Calculated properties

Calculations on β-acetonitrile (methyl cyanide) (Cmc21) (at 1 GPa) with PBEsol+D3(BJ) yield an electron effective mass of 1.01 m_0. With GGA-PBEsol, we obtain for ZnTiN2 (Pna21) an electron effective mass of 0.90 m_0. With optPBE-vdW, we obtain for Sn2PbCa3O9 (P-3m1) an electron effective mass of 0.17 m_0. When unstrained Bi2Se3 (trigonal, R-3m) is measured, the electron mass is 0.15 m_e (density-of-states). Calculations on guanajuatite (bismuth triselenide) (+1.5% uniaxial strain along [010]) with r²SCAN yield an electron effective mass of 0.34 m_0. With GGA-PBEsol, we obtain for AlGa2P3 (Cm) (-1% biaxial strain in the (010) plane) (remark: doubtful) an electron effective mass of 0.32 m_0. Calculations on Mg3Hg5S8 (R3m) with r²SCAN yield an electron effective mass of 0.10 m_0. Calculations on C2N2S2Se (Pnma) (+2.4% biaxial strain in the (001) plane) with r²SCAN+D3(BJ) yield an electron effective mass of 0.80 m_0. Calculations on MgBi2O4 (C2/m) (at 4.5 GPa) with GGA-PBEsol yield an electron effective mass of 0.75 m_0. Calculations on YHI2 (P63/mmc) with rev-vdW-DF2+SOC yield an electron effective mass of 0.71 m_0. With GGA-PBEsol, we obtain for ZnBa3N2O (P4/mmm) an electron effective mass of 0.53 m_0. Calculations on C22H24S4 (P-1) with rVV10 (remark: doubtful) yield an electron effective mass of 9.20 m_0. Calculations on MoCa2O5 (I4mm) with GGA-PBEsol (remark: doubtful) yield an electron effective mass of 3.66 m_0.